First-principles data

compound, system, method, remark, result
oxygen vacancy (V_O) close to the interface between amorphous SiO2 and amorphous InGaZnO4 (model 2), "5.4 Å into the amorphous SiO2 from interface 1, total charge 0, reaction: Si-Si + H2O → Si-OH + H-Si", r²SCAN, one path at one site in one model; may include a change elsewhere in the stack; not checked against measurements, forward barrier 2.42 eV; reverse barrier 2.47 eV; reaction energy (final less initial state) -0.05 eV
a Si dangling bond (backed by two Si and one O) near the interface of SiO2 on Si(001) (model 3), "0.7 Å into the Si from interface 2, total charge 0, reaction: Si• + H2 → Si-H + H", r²SCAN, "one path at one site in one model; the released atom ends up bonded, not free; the same calculation in HSE06 missed its lab check", forward barrier 0.43 eV; reverse barrier 0.48 eV; reaction energy (final less initial state) -0.05 eV
a Si dangling bond (backed by three C) near the interface of SiO2 on the polar faces of 4H-SiC (model 3), "0.6 Å into the 4H-SiC from interface 1, the Si face, (0001), of 4H-SiC against SiO2, total charge 0, reaction: Si-H → bare Si + H in a nearby bond", RPBE, one path at one site in one model; the bonds that change differ from those named; the same calculation in HSE06 missed its lab check, forward barrier 4.14 eV; reverse barrier 0.32 eV; reaction energy (final less initial state) 3.82 eV
Si0.75Ge0.25(110)/SiO2 interface with Si0.75Ge0.25 pseudomorphically strained to Si, "Si dangling bond (backed by three Si, a centre of the Pb family) near the interface, 0.9 Å into the Si0.75Ge0.25 from interface 1, total charge 0, reaction: Si• + HCl → Si-Cl + H", HISS, "one path at one site in one model; the released atom ends up bonded, not free; not checked against measurements", forward barrier 0.31 eV
a Ga dangling bond (backed by three N) near the interface of Si3N4 on the polar faces of GaN, "0.6 Å into the GaN from interface 1, the Ga face, (0001), of GaN against Si3N4, total charge +1, reaction: Ga-H + H on an anion → bare Ga + H2", HSE06, one path at one site in one model; not checked against measurements, forward barrier 0.36 eV; reverse barrier 0.96 eV; reaction energy (final less initial state) -0.60 eV
oxygen vacancy near the interface of silicon (001) with Si4O5N2, "0.3 Å into the amorphous Si4O5N2 from interface 1, total charge 0, reaction: Si-Si + H2 → Si-H + H-Si", r²SCAN, one path at one site in one model; not checked against measurements, forward barrier 1.40 eV; reverse barrier 2.22 eV; reaction energy (final less initial state) -0.82 eV
regular Si-O bond near the interface of monoclinic HfO2(001) on amorphous SiO2, "0.6 Å into the amorphous SiO2 from interface 1, total charge 0, reaction: Si-O + H2O → Si-OH + H-O", HISS, one path at one site in one model; the bonds that change differ from those named; not checked against measurements, forward barrier 1.71 eV; reverse barrier 1.59 eV; reaction energy (final less initial state) 0.11 eV
Si_2O≡Si dangling bond near the Si(001)/Al2O3 interface, "0.6 Å into the Si from interface 1, the upper (001) face of Si against Al2O3, total charge 0, reaction: Si• + H2 → Si-H + H", HSE06, "one path at one site in one model; the released atom ends up bonded, not free; may include a change elsewhere in the stack; this method missed its lab check", forward barrier 0.88 eV